Calculated properties

[SOGGA] orthorhombic Mn2Fe2HfZrSi4 [C222], +5.4% shear strain between [010] and [001]: near-Fermi-level density of states (DOS, window half-width ≈ 0.2 eV) = 0.720 states/eV per atom, spin polarisation in the vicinity of the Fermi level = -32.98 %, max. atomic spin moment ms = 2.274 Bohr magnetons
[r2SCAN+SOC] trigonal Pd2AgSn2 [P-3m1]: near-Fermi-level density of states (DOS, window half-width ≈ 0.2 eV) = 0.289 states/eV per atom
[hybrid DFT (HSE06)] PdNiSi2 [P4/mmm], on the lattice of PdNiGa2: near-Fermi-level density of states (DOS, window half-width ≈ 0.2 eV) = 0.290 states/eV per atom, mean Fermi speed = 7.940 10⁵ m/s
[DFT (r2SCAN)] tetragonal Zr4PdAg3 [P4/mmm]: near-Fermi-level density of states (DOS, window half-width ≈ 0.2 eV) = 0.980 states/eV per atom
[vdW-DF3-opt1] hexagonal TiPdAl [P63/mmc], +2% biaxial strain in the (0001) plane: near-Fermi-level density of states (DOS, window half-width ≈ 0.2 eV) = 0.681 states/eV per atom
[WC] tetragonal AgInSn [I4mm] (remark: doubtful): near-Fermi-level density of states (DOS, window half-width ≈ 0.2 eV) = 0.523 states/eV per atom, mean Fermi speed = 9.522 10⁵ m/s
[hybrid DFT (HSE06)] cubic Mg2NiAg [Fm-3m]: near-Fermi-level density of states (DOS, window half-width ≈ 0.2 eV) = 0.339 states/eV per atom, mean Fermi speed = 10.29 10⁵ m/s
[WC] Mg6Ga2N [Fm-3m]: near-Fermi-level density of states (DOS, window half-width ≈ 0.2 eV) = 0.435 states/eV per atom
[hybrid DFT (HSE06)] Nb3In [Cmcm]: near-Fermi-level density of states (DOS, window half-width ≈ 0.2 eV) = 0.474 states/eV per atom
[DFT (r2SCAN)] tetragonal RuNiGe2 [P4/mmm]: near-Fermi-level density of states (DOS, window half-width ≈ 0.2 eV) = 0.466 states/eV per atom, mean Fermi speed = 4.519 10⁵ m/s, free-carrier plasma energy averaged over all directions = 5.370 eV, unscreened plasma energy in the basal plane = 5.720 eV, intraband plasma frequency ωp (E ∥ c) = 4.591 eV, (ρλ)_avg over directions = 11.13 10⁻¹⁶ Ω m²
[r2SCAN+SOC] FeNiP [P4/nmm]: near-Fermi-level density of states (DOS, window half-width ≈ 0.2 eV) = 0.439 states/eV per atom, max. atomic spin moment ms = 1.809 Bohr magnetons, max. abs. orbital moment on a single atom = 0.043 Bohr magnetons
[DFT (PBEsol)] monoclinic Ag5H4F [C2/m]: near-Fermi-level density of states (DOS, window half-width ≈ 0.2 eV) = 0.086 states/eV per atom
[OFR2] orthorhombic VMoN2 [Pnnm]: near-Fermi-level density of states (DOS, window half-width ≈ 0.2 eV) = 0.480 states/eV per atom
[TM] trigonal GaBNSb [P3m1], +3.6% biaxial strain in the (0001) plane: near-Fermi-level density of states (DOS, window half-width ≈ 0.2 eV) = 0.144 states/eV per atom, free-carrier plasma energy averaged over all directions = 2.625 eV, unscreened plasma energy in the basal plane = 2.970 eV, (ρλ)_avg over directions = 39.99 10⁻¹⁶ Ω m², (ρλ)_ab = 31.37 10⁻¹⁶ Ω m²
[hybrid DFT (HSE06)] Mg2WAu3 [P4/mmm]: near-Fermi-level density of states (DOS, window half-width ≈ 0.2 eV) = 0.343 states/eV per atom
[DFT (PBEsol)] monoclinic Sr6AgN [C2/m]: near-Fermi-level density of states (DOS, window half-width ≈ 0.2 eV) = 0.797 states/eV per atom, GH = 9.80 GPa, polycrystalline Young's modulus (Hill) = 25.00 GPa, Poisson's ratio (Voigt–Reuss–Hill average) = 0.275, longitudinal sound speed in the polycrystalline material = 2.997 km s⁻¹, transverse acoustic velocity vT in polycrystalline form = 1.670 km s⁻¹
[AM05] Tl2PBi [I-42d], on the lattice of In2PBi: near-Fermi-level density of states (DOS, window half-width ≈ 0.2 eV) = 0.091 states/eV per atom
[DFT (r2SCAN)] tetragonal Zr2TiPt [P4/mmm]: near-Fermi-level density of states (DOS, window half-width ≈ 0.2 eV) = 0.888 states/eV per atom, mean Fermi speed = 3.502 10⁵ m/s
[DFT (LDA)] Nb2Ta2CN3 [P3m1]: near-Fermi-level density of states (DOS, window half-width ≈ 0.2 eV) = 0.532 states/eV per atom
[DFT (r2SCAN)] rhombohedral AuSn2 [R-3m], +1.5% shear strain between [11-20] and [0001]: near-Fermi-level density of states (DOS, window half-width ≈ 0.2 eV) = 0.478 states/eV per atom, mean Fermi speed = 9.842 10⁵ m/s, strain energy per atom = 0.120 meV atom⁻¹, shear stress = 0.081 GPa
[hybrid DFT (HSE06)] hexagonal Zr4GaSnC2 [P-6m2]: near-Fermi-level density of states (DOS, window half-width ≈ 0.2 eV) = 0.254 states/eV per atom, GH = 102.2 GPa, polycrystalline Young's modulus (Hill) = 246.9 GPa, elastic stiffness constant C11 = 284.8 GPa, elastic stiffness constant C12 = 71.96 GPa, elastic stiffness constant C13 = 73.22 GPa
[DFT (LDA)] TiPb2S3Se3 [P3m1], on the lattice of TiSn2S3Se3: near-Fermi-level density of states (DOS, window half-width ≈ 0.2 eV) = 0.283 states/eV per atom
[optB86b-vdW] tetragonal MgNbRh2 [P4/mmm]: near-Fermi-level density of states (DOS, window half-width ≈ 0.2 eV) = 0.874 states/eV per atom, mean Fermi speed = 3.807 10⁵ m/s
[DFT (r2SCAN)] rhombohedral Sr2AuCu [R3m]: near-Fermi-level density of states (DOS, window half-width ≈ 0.2 eV) = 0.524 states/eV per atom, free-carrier plasma energy averaged over all directions = 3.868 eV, unscreened plasma energy in the basal plane = 3.861 eV, (ρλ)_avg over directions = 21.02 10⁻¹⁶ Ω m², (ρλ)_ab = 21.07 10⁻¹⁶ Ω m²